Computed values

* ScAl2N3 [Cmc21]: RPBE computed band gap 3.02 eV
* ordered BaSi1.5Ge0.5 [Imm2], under uniaxial strain of -1.5% in the [010] direction: r²SCAN computed band gap 0.00 eV
* Cu2CrSnS4 [I-42m]: r²SCAN density of states within about 0.2 eV of the Fermi level 0.313 states/eV per atom, spin polarisation near the Fermi level 99.83 %, largest spin moment on one atom 3.405 μB
* TiNbCN [P4/mmm]: rev-vdW-DF2 volume 10.5 Å³/atom
* strontium lanthanum gallate [I4mm], biaxial ε_∥ = +0.75%, (110) plane: PBE+D3 mean electron mass 0.71 m_e
* Al3GaP4 [Cm], +2.4% uniaxial strain along [010]: GFN1-xTB (tight binding) volume 21.9 Å³/atom
* Cu2Co3Ni3 [P-4m2]: PET-OMat-S (machine-learned potential) shear modulus (Hill average) 76.24 GPa, Young's modulus (Hill average) 201.1 GPa, elastic constant C11 241.7 GPa, elastic constant C12 156.0 GPa, elastic constant C13 156.8 GPa, elastic constant C33 241.1 GPa
* W2MoO9 [Cmmm], biaxial ε_∥ = -1%, (001) plane: PBE (remark: doubtful: the gap is so narrow that the bands may be inverted) hole mass (harmonic mean over directions) 1.910 m_e
* NaLi2Bi3S6 [C2/m], biaxial ε_∥ = +3%, (010) plane: PBE+D4 energy relative to the unstrained cell 10.54 meV/atom, mean in-plane stress, positive in tension 2.427 GPa
* cadmoselite (cadmium selenide), P = 2 GPa: r²SCAN computed smallest direct gap 1.303 eV; vs expt.: CdSe (α, P63mc) at ambient pressure: band gap 1.74 eV (298 K)
* Sc2Ge2Te5 [P-3m1]: rVV10 lattice constant a 4.235 Å, lattice constant c 17.25 Å, density 5.414 g/cm³, mean distance to the nearest neighbour 2.957 Å
* titania [P42/nmc]: LDA computed band gap 2.38 eV; vs expt.: TiO2 (anatase, I41/amd): band gap 3.2 eV
* Pb3Ti2SnO9 [Cm]: BLYP lowest optical phonon at the zone centre (negative if imaginary) 46.27 cm⁻¹
* LaScBr4Cl2 [Pm], +1.5% uniaxial strain along [001]: LDA (remark: doubtful) hole mass (harmonic mean over directions) 2.704 m_e
* MnCoPdNi [Pmm2], biaxial ε_∥ = -1%, (010) plane: WC density of states within about 0.2 eV of the Fermi level 0.894 states/eV per atom, mean Fermi velocity 2.601 10⁵ m/s, spin polarisation near the Fermi level -28.86 %, largest spin moment on one atom 3.204 μB
* ordered Hg0.25Zn0.75Te [Amm2], under uniaxial strain of -3% in the [010] direction: HSE06@PBE computed band gap 1.43 eV
* Pt6PbSb [P4/mmm], under uniaxial strain of +0.75% in the [110] direction: PBE (remark: doubtful) density of states within about 0.2 eV of the Fermi level 0.523 states/eV per atom
* platinum diselenide [P-3m1], with the lattice vectors of PtS2: PBE+D3(BJ) density of states within about 0.2 eV of the Fermi level 0.286 states/eV per atom, mean Fermi velocity 5.417 10⁵ m/s
* vanadium mononitride [Fm-3m], with the lattice vectors of NbN: PBE density of states within about 0.2 eV of the Fermi level 1.289 states/eV per atom, largest spin moment on one atom 1.106 μB
* ordered In0.5Ga0.5Te [P63mc]: PET-OMat-S+D3(BJ) (machine-learned potential) lowest optical phonon at the zone centre (negative if imaginary) 18.78 cm⁻¹
* Cs4SnPb3Br12 [Im-3m]: PBEsol hole mass (harmonic mean over directions) 0.106 m_e
* Na2NiTiO4 [P2/m], under biaxial strain of +1.5% in the (100) plane, other dimensions fixed: PBEsol+U net moment 0.25 μB/atom
* GaInB2N4 [P2/m]: PBEsol bulk modulus 157 GPa
* VCoSi [F-43m], under biaxial strain of -3% in the (001) plane, other dimensions fixed: PBEsol (remark: doubtful) static permittivity 40.0
* Mg3SeTe2 [P3m1]: LDA static permittivity 7.8
* NiTiO2Br2, sheet: HSEsol net moment 0.33 μB/atom
* ordered HgCl0.5I0.5 [I4mm], under uniaxial strain of +3% in the [110] direction: rev-vdW-DF2 lowest optical phonon at the zone centre (negative if imaginary) 29.76 cm⁻¹
* ordered In0.5Ga0.5Se0.75Te0.25 [P3m1], +2.25% [1-100]/[0001] shear strain: HSE03 computed smallest direct gap 0.488 eV
* CuBiO2 [P4mm], P = 8 GPa: PBE volume 13.6 Å³/atom
* ordered Cd0.4Hg0.6Se0.4Te0.6 [Imm2], biaxial ε_∥ = -3%, (001) plane: Stillinger-Weber (force field) energy relative to the unstrained cell 10.58 meV/atom, mean in-plane stress, positive in tension -1.774 GPa
* VMoN2 [P-6m2], biaxial ε_∥ = -1%, (0001) plane: r²SCAN density of states within about 0.2 eV of the Fermi level 0.515 states/eV per atom, energy relative to the unstrained cell 4.127 meV/atom, mean in-plane stress, positive in tension -7.166 GPa
* ordered Si0.5Ge0.5 [P3m1]: PBEsol volume 21.4 Å³/atom